First-principles data

At the r²SCAN+rVV10 with HSE06 band edges level, AgMg(110) on Sc2O3(110) (bixbyite structure) shows a barrier height ΦBn of 1.77 eV. At the r²SCAN+rVV10 with HSE06 band edges level, a cubic HoHg(110)/tetragonal HgCdTe2(112) [zincblende (110)] Schottky contact (remark: this method failed a lab check: a barrier's change between two metals on one substrate; 4f levels left out) shows a barrier height ΦBn of -0.459 eV and a barrier height ΦBp of 0.892 eV. According to r²SCAN+rVV10 with HSE06 band edges, Fm-3m Au(110) on P-3m1 BaMg2P2(10-11), fit 3 (remark: this method failed a lab check: a barrier's change between two metals on one substrate) has a barrier height ΦBn of 0.548 eV and a barrier height ΦBp of 1.21 eV. At the r²SCAN+rVV10 level, a film of cubic iron(111) on hexagonal zinc(0001) shows a work of separation W_sep of 3.20 J/m^2, a shortest distance across the interface of 2.46 Å and a contact potential difference Φ(Fe) − Φ(Zn) of -0.436 eV. At the r²SCAN+rVV10 with HSE06 band edges level, I-42d AgInTe2(110) on Fd-3m Si(110) shows a valence band discontinuity ΔEv (positive if higher in AgInTe2) of -0.286 eV and a conduction band discontinuity ΔEc (positive if higher in AgInTe2) of -0.604 eV. According to r²SCAN with HSE06 band edges, tungsten on top of a-HfO2 (remark: a learned potential made the glass; doubtful) has a barrier height ΦBp of 3.97 eV. According to r²SCAN+rVV10 with HSE06 band edges, cubic argon(100)/tetragonal zinc germanium arsenide (100) has a valence band discontinuity ΔEv (positive if higher in Ar) of -6.08 eV and a conduction band discontinuity ΔEc (positive if higher in Ar) of 3.31 eV. According to r²SCAN+rVV10, a film of cubic Nb3Al2C(100) on cubic scandium nitride (100) has a shortest distance across the interface of 1.99 Å and an interface dipole potential of 0.590 eV. At the r²SCAN+rVV10 level, a film of cubic carbon(100) on monoclinic tantalum oxynitride (100) shows a work of separation W_sep of 2.77 J/m^2, a shortest distance across the interface of 1.42 Å and an interface dipole potential of 0.601 eV. At the r²SCAN+rVV10 level, a film of cubic TiRu(110) on cubic tin telluride (100) shows a shortest distance across the interface of 2.65 Å and an interface dipole potential of 0.156 eV. At the r²SCAN+rVV10 level, MoSSe monolayer (Se side down)/titanium(0001) shows a work of adhesion W_adh for rigid separation of 1.84 J/m^2, a monolayer–substrate separation of 2.32 Å, a WF of the contact of 4.64 eV and a vacuum-level shift ΔE_vac upon sheet adsorption of 0.552 eV. At the r²SCAN+rVV10 level, a film of cubic titanium nitride (100) on rhombohedral SrNiF6(11-20) (remark: this method failed a lab check: work of separation) shows a work of separation W_sep of 3.83 J/m^2. According to r²SCAN+rVV10, a film of cubic nickel monoaluminide (110) on cubic palladium diantimonide (110) has a work of separation W_sep of 1.87 J/m^2, a shortest distance across the interface of 2.42 Å and a contact potential difference Φ(NiAl) − Φ(PdSb2) of 0.169 eV. According to r²SCAN+rVV10, tantalum(110)/lanthanum oxychloride (001) has an equilibrium interfacial distance d0 of 2.01 Å. At the r²SCAN+rVV10 level, a film of cubic carbon(110) on orthorhombic zirconia(100), coincidence cell 4 shows a shortest distance across the interface of 1.40 Å. At the r²SCAN+rVV10 with HSE06 band edges level, hexagonal BaAgSb(0001)/monoclinic tantalum pentoxide (100) shows a valence band discontinuity ΔEv (positive if higher in BaAgSb) of 4.93 eV and a conduction band discontinuity ΔEc (positive if higher in BaAgSb) of 0.603 eV.